Formula; Symmetry; Functional; Mean Sr Bader volume [Å3]; Mean Pd Bader volume [Å3]; Mean Zn Bader volume [Å3]; Mean Al Bader volume [Å3]
SrPd2ZnAl; I-4m2; r²SCAN; 18.7; 27.6; 15.6; 10.5